r2SCAN + T-matrix and Boltzmann transport predicts that a lanthanum substitutional on boron in zincblende BP (+1 charge state, 1 unpaired spin, La displaced from the lattice site on relaxation, without phonon-carrier scattering) (remark: this method missed its lab check on dopants that give free carriers; leaves out scattering by the defect's spin or reorientation; rough, as it's largely extrapolated to long waves; rough, as its electronic state depends on the k-points; rough, as an atom is too loosely held to be harmonic) has a lattice thermal conductivity at 300 K (1e21 defects/cm³) of 20.9 W/(m K).

PBEsol (partly with r2SCAN force constants) + T-matrix and Boltzmann transport gives a cobalt substitutional on silicon in 3C-SiC [F-43m] (electrically neutral, paramagnetic with 1 unpaired e⁻) (remark: the same calculation in r2SCAN missed its lab check; leaves out scattering by the defect's spin or reorientation; rough, as its spin state depends on the k-points; rough, as an atom is too loosely held to be harmonic) a lattice thermal conductivity at 300 K (1e17 defects/cm³) of 471 W/(m K), a lattice thermal conductivity at 300 K (1e18 defects/cm³) of 412 W/(m K), a lattice thermal conductivity at 300 K (1e19 defects/cm³) of 261 W/(m K) and a lattice thermal conductivity at 300 K (1e20 defects/cm³) of 88.3 W/(m K).

r2SCAN + T-matrix and Boltzmann transport gives C on O's site in rutile SnO2 [P42/mnm] (charge -1, 1 unpaired electron, no free-carrier scattering, 1e20 defects/cm³) (remark: this method missed its lab check on dopants that give free carriers; the defect's scattering is probably a little low; leaves out scattering by the defect's spin or reorientation) a lattice thermal conductivity at 300 K (perpendicular to c) of 37.1 W/(m K) and a lattice thermal conductivity at 300 K (along c) of 53.7 W/(m K).

r2SCAN + T-matrix and Boltzmann transport gives a potassium substitutional on silicon in beta-Si3N4 (q = -3, K relaxed off-site to a vacancy–interstitial-like geometry, no electron–phonon scattering, defect density 1e20 cm⁻³, isotropic average) (remark: this method missed its lab check on dopants that give free carriers; the defect's scattering is probably a little low; this method makes the pure crystal's conductivity far too high; rough, as a distortion around the defect is nearly unstable) a lattice thermal conductivity at 300 K (free paths limited by boundaries to 20 nm) of 15.2 W/(m K), a lattice thermal conductivity at 300 K (free paths limited by boundaries to 100 nm) of 27.7 W/(m K) and a lattice thermal conductivity at 300 K (free paths limited by boundaries to 1000 nm) of 48.0 W/(m K).

r2SCAN + T-matrix and Boltzmann transport predicts that a tungsten substitutional on indium in w-InN (defects of charge +3 at 1×10²⁰ cm⁻³, no scattering by free electrons or holes, mean over crystal directions) (remark: this method missed its lab check on dopants that give free carriers; the defect's scattering is probably a little low) has a lattice thermal conductivity at 300 K (free paths limited by boundaries to 20 nm) of 8.62 W/(m K), a lattice thermal conductivity at 300 K (free paths limited by boundaries to 100 nm) of 17.2 W/(m K) and a lattice thermal conductivity at 300 K (free paths limited by boundaries to 1000 nm) of 31.2 W/(m K).

PBEsol (partly with r2SCAN force constants) + T-matrix and Boltzmann transport predicts that tungsten at a substitutional site in C [Fd-3m] (off-centre W configuration, q = +2, n_def = 1 × 10^20 cm^-3, phonon–electron scattering omitted) (remark: the same calculation in r2SCAN missed its lab check on dopants that give free carriers; from a small supercell, whose images affect the defect strongly) has a lattice thermal conductivity at 300 K (with only the defect's mass change) of 495 W/(m K) and a lattice thermal conductivity at 300 K (with only the defect's force-constant change) of 748 W/(m K).

PBEsol (partly with r2SCAN force constants) + T-matrix and Boltzmann transport predicts that a silicon substitutional on oxygen in ZnInGaO4 [R3m] (ordered supercell, O site with 1 Zn + 3 In neighbours, charge state +4, Si relaxed off-site (interstitial–vacancy-like), free-carrier scattering excluded, direction-averaged) (remark: the same calculation in r2SCAN missed its lab check on dopants that give free carriers; the defect's scattering is probably a little low; the real, disordered material conducts heat much less well; rough, as an atom is too loosely held to be harmonic) has a lattice thermal conductivity at 300 K (1e17 defects/cm³) of 22.7 W/(m K), a lattice thermal conductivity at 300 K (1e18 defects/cm³) of 22.2 W/(m K), a lattice thermal conductivity at 300 K (1e19 defects/cm³) of 18.8 W/(m K) and a lattice thermal conductivity at 300 K (1e20 defects/cm³) of 10.7 W/(m K).

r2SCAN + T-matrix and Boltzmann transport predicts that a barium substitutional on gallium in monoclinic Ga2O3 (tetrahedral Ga site, q = -1, free-carrier scattering neglected, defect concentration 1 × 10²⁰ cm⁻³, lattice parameters b < c < a) (remark: this method missed its lab check on dopants that give free carriers; the defect's scattering is probably a little low) has a lattice thermal conductivity at 300 K (along a) of 8.47 W/(m K), a lattice thermal conductivity at 300 K (along b) of 13.6 W/(m K) and a lattice thermal conductivity at 300 K (perpendicular to a and b) of 10.8 W/(m K).

r2SCAN + T-matrix and Boltzmann transport predicts that C on Se's site in zinc-blende ZnSe [F-43m] (charge -2, no free-carrier scattering) (remark: this method missed its lab check on dopants that give free carriers; the defect's scattering is probably a little low) has a lattice thermal conductivity at 300 K (1e17 defects/cm³) of 18.2 W/(m K), a lattice thermal conductivity at 300 K (1e18 defects/cm³) of 18.1 W/(m K), a lattice thermal conductivity at 300 K (1e19 defects/cm³) of 17.4 W/(m K), a lattice thermal conductivity at 300 K (1e20 defects/cm³) of 13.9 W/(m K) and a lattice thermal conductivity at 300 K (1e21 defects/cm³) of 7.43 W/(m K).

r2SCAN + T-matrix and Boltzmann transport predicts that a silicon interstitial defect in BN [F-43m] (defect charge +2, carrier-phonon scattering not included) (remark: this method missed its lab check on dopants that give free carriers; the defect's scattering is probably a little low) has a lattice thermal conductivity at 300 K (1e17 defects/cm³) of 809 W/(m K), a lattice thermal conductivity at 300 K (1e18 defects/cm³) of 764 W/(m K), a lattice thermal conductivity at 300 K (1e19 defects/cm³) of 550 W/(m K) and a lattice thermal conductivity at 300 K (1e20 defects/cm³) of 219 W/(m K).

HSE06 (partly with r2SCAN force constants) + T-matrix and Boltzmann transport predicts that a silver substitutional on aluminum in wurtzite AlN (charge state +1, 3 unpaired electrons, free-carrier scattering neglected, directionally averaged) (remark: the same calculation in r2SCAN missed its lab check on dopants that give free carriers; the defect's scattering is probably a little low; leaves out scattering by the defect's spin or reorientation; from a small supercell, whose images affect the defect strongly) has a lattice thermal conductivity at 300 K (1e17 defects/cm³) of 337 W/(m K), a lattice thermal conductivity at 300 K (1e18 defects/cm³) of 320 W/(m K), a lattice thermal conductivity at 300 K (1e19 defects/cm³) of 255 W/(m K), a lattice thermal conductivity at 300 K (1e20 defects/cm³) of 119 W/(m K) and a lattice thermal conductivity at 300 K (1e21 defects/cm³) of 34.1 W/(m K).

r2SCAN + T-matrix and Boltzmann transport gives a hydrogen interstitial defect in tetragonal GeO2 (defects of charge +1, no scattering by free electrons or holes, mean over crystal directions) (remark: this method missed its lab check on dopants that give free carriers; the defect's scattering is probably a little low) a lattice thermal conductivity at 300 K (1e17 defects/cm³) of 53.5 W/(m K), a lattice thermal conductivity at 300 K (1e18 defects/cm³) of 53.5 W/(m K), a lattice thermal conductivity at 300 K (1e19 defects/cm³) of 53.0 W/(m K), a lattice thermal conductivity at 300 K (1e20 defects/cm³) of 49.1 W/(m K) and a lattice thermal conductivity at 300 K (1e21 defects/cm³) of 32.7 W/(m K).

HSE06 (partly with r2SCAN force constants) + T-matrix and Boltzmann transport predicts that a nitrogen interstitial defect in zincblende InP (charge 0, 1 unpaired e⁻, defect conc. 1E20/cm³) (remark: the same calculation in r2SCAN missed its lab check; leaves out scattering by the defect's spin or reorientation; from a small supercell, whose images affect the defect strongly; rough, as an atom is too loosely held to be harmonic) has a lattice thermal conductivity at 300 K (free paths limited by boundaries to 20 nm) of 3.92 W/(m K), a lattice thermal conductivity at 300 K (free paths limited by boundaries to 100 nm) of 8.63 W/(m K) and a lattice thermal conductivity at 300 K (free paths limited by boundaries to 1000 nm) of 16.4 W/(m K).

HSE06 (partly with r2SCAN force constants) + T-matrix and Boltzmann transport gives an arsenic substitutional on magnesium in rocksalt MgO (electrically neutral, paramagnetic with 1 unpaired e⁻) (remark: the same calculation in r2SCAN missed its lab check; leaves out scattering by the defect's spin or reorientation) a lattice thermal conductivity at 300 K (1e17 defects/cm³) of 54.8 W/(m K), a lattice thermal conductivity at 300 K (1e18 defects/cm³) of 54.5 W/(m K), a lattice thermal conductivity at 300 K (1e19 defects/cm³) of 51.6 W/(m K), a lattice thermal conductivity at 300 K (1e20 defects/cm³) of 37.6 W/(m K) and a lattice thermal conductivity at 300 K (1e21 defects/cm³) of 15.6 W/(m K).